{"formula": "As4C5", "sg": "R3c, no. 161", "xc": "BEEF-vdW", "CBM effective mass [m0]": 1.81}
{"formula": "3R-copper scandium oxide", "xc": "PBEsol+U", "remark": "doubtful", "CBM effective mass [m0]": 0.76}